Computed values

The (010) facet of Sc2ZrNiAu2Al3 (No. 38) (slab thickness = 12.5 Å) was studied in HSE06, where its DOS near EF (about ±0.2 eV) equals 0.515 states/eV per atom.
Within PBEsol, the (110) facet of ZrTaIr2 (No. 123) (slab thickness = 6.3 Å) is found to have a DOS near EF (about ±0.2 eV) of 1.089 states/eV per atom.
The (10-11) facet of Mg4YCu2 (No. 166) (slab thickness = 8.1 Å) was studied in PBEsol, where its DOS near EF (about ±0.2 eV) equals 0.603 states/eV per atom.
Ba3Mg2Zn (No. 123) was studied in LDA, where its DOS near EF (about ±0.2 eV) equals 0.775 states/eV per atom.
The (0001) facet of PtPd3Bi8 (No. 148) (slab thickness = 11.7 Å) was studied in optB88-vdW, where its DOS near EF (about ±0.2 eV) equals 0.461 states/eV per atom.
The (10-10) surface of Mg3PtAl3Ge2 (P-62m) (11.7 Å film) was studied in PBEsol, where its DOS near EF (about ±0.2 eV) equals 0.227 states/eV per atom.
Within HSE03, the (10-10) facet of ZrRh3Zn2 (No. 164) (slab thickness = 7.5 Å) is found to have a DOS near EF (about ±0.2 eV) of 0.339 states/eV per atom.
Within SOGGA, the (110) facet of CaAuInGa (No. 12) (slab thickness = 8.2 Å) (remark: doubtful) is found to have a DOS near EF (about ±0.2 eV) of 0.457 states/eV per atom.
Within PBEsol, the (11-20) surface of WC-type HfS (P-6m2) (6.7 Å film) is found to have a DOS near EF (about ±0.2 eV) of 0.862 states/eV per atom.
Within r2SCAN+rVV10, the (001) surface of PdNi2B (Cmcm) (13.3 Å film) is found to have a DOS near EF (about ±0.2 eV) of 0.605 states/eV per atom.
Within rev-vdW-DF2, the (10-10) facet of Pd6Ge2As (No. 189) (slab thickness = 11.9 Å) is found to have a DOS near EF (about ±0.2 eV) of 0.312 states/eV per atom.
Within LDA, the (110) facet of RhZnSb (No. 216) (slab thickness = 8.6 Å) is found to have a DOS near EF (about ±0.2 eV) of 0.617 states/eV per atom.
Within PBEsol, the (110) facet of FeCo2Pt5Ni2 (No. 10) (slab thickness = 4.6 Å) is found to have a DOS near EF (about ±0.2 eV) of 1.245 states/eV per atom, a spin polarisation near the Fermi level of -50.15 % and a maximum local spin moment of 3.162 μ_B.
The (110) surface of V2In (I4/mmm) (6.7 Å film) was studied in PBEsol, where its DOS near EF (about ±0.2 eV) equals 1.265 states/eV per atom.
Within PBEsol, the (001) facet of Pd8CuGe2 (No. 71) (slab thickness = 17.2 Å) is found to have a DOS near EF (about ±0.2 eV) of 0.545 states/eV per atom.
A (100) thin film of Sc3PdO (ca. 9 Å thick, in the ordered crystal's own setting, outermost Sc sites occupied by In) was studied in r2SCAN, where its DOS near EF (about ±0.2 eV) equals 0.711 states/eV per atom.
Within HSE06, CrRu3 (No. 194) is found to have a DOS near EF (about ±0.2 eV) of 0.754 states/eV per atom.
Within r2SCAN, HfNbIn (I4mm) is found to have a DOS near EF (about ±0.2 eV) of 1.012 states/eV per atom and a Fermi velocity averaged over the Fermi surface of 2.434 10⁵ m/s.
Within r2SCAN+SOC, the (100) facet of ordered Ba0.5Ca0.5 (No. 129) (slab thickness = 9.3 Å) is found to have a DOS near EF (about ±0.2 eV) of 1.394 states/eV per atom.
The (001) facet of fcc metallic rhodium (slab thickness = 9.4 Å) was studied in PBEsol, where its DOS near EF (about ±0.2 eV) equals 1.523 states/eV per atom.
The (101) facet of Zr4AuAs (No. 124) (slab thickness = 4.2 Å) was studied in HSE06, where its DOS near EF (about ±0.2 eV) equals 0.804 states/eV per atom.
The (010) facet of Y3GeTe2 (No. 12) (slab thickness = 12.7 Å) was studied in r2SCAN, where its DOS near EF (about ±0.2 eV) equals 0.507 states/eV per atom.
The (100) facet of V2RhGa (No. 139) (slab thickness = 10.3 Å) was studied in HSEsol, where its DOS near EF (about ±0.2 eV) equals 0.503 states/eV per atom.
A (110) thin film of Ca2PdAu (thickness ~10 Å, Mg replacing the outermost Ca atoms) was studied in MS-B86bl (remark: doubtful), where its DOS near EF (about ±0.2 eV) equals 0.395 states/eV per atom.